Calculated properties

compound; space group; case; functional; remark; computed E_gap [eV]; experiment
CaZrP; P4/nmm; (100) surface, 6.2 Å film; HSE06 hybrid DFT; -; 0.00; -
Ga6Al2P4SbAs3; Cm; -; OFR2; -; 0.64; -
ordered WS1.5Te0.5; C2/m, No. 12; isolated sheet, 4 ML; r2SCAN+SOC; -; 0.81; -
tungsten rhenium sulfide (WReS4); P-1, No. 2; -; TM; -; 0.00; -
Bi; P63/mmc, No. 194; -; HSE06 hybrid DFT; -; 0.00; Bi (phase not stated): band gap 0.8 eV (monolayer, planar honeycomb bonded to SiC(0001), topologically nontrivial gap)
Sr2TeBr2; R-3m, No. 166; isolated sheet, 2 ML; r2SCAN+D3(BJ); -; 3.29; -
Cr2Rh3Pt4; C2/m; (001) surface, 22.9 Å film; r2SCAN+rVV10; "not the ground state; doubtful"; 0.00; -
palladium tin phosphide (Pd7SnP2); Fmmm, No. 69; (110) facet, film 5.9 angstroms in thickness; r2SCAN meta-GGA; -; 0.00; -
Mg2PdAu8; C2/m; -; HISS; -; 0.00; -
lanthanum zirconium telluride (LaZrTe3); C2/m, No. 12; (100) facet, film 12.6 angstroms in thickness; HSE12s; -; 0.00; -
TaTiCN(11-20) slab; R3m, No. 160; film 6.1 angstroms in thickness; PBEsol+DMFT; -; 0.00; -
intermetallic Ca3PdIn3Sn2; P-62m, No. 189; -; HSE06 hybrid DFT; -; 0.00; -
TiHf2TaSe8; P2/m; -; r2SCAN+D3(BJ)+SOC; -; 0.00; -
intermetallic BaCaZn(010) slab; C2/m, No. 12; film 6.7 angstroms in thickness; HSE06 hybrid DFT; -; 0.00; -
TaAuAg; P4/nmm; (110) surface, 6.0 Å film; HISS; -; 0.00; -
RhCaGeSi2; I4mm, No. 107; -; DFT (PBEsol); -; 0.00; -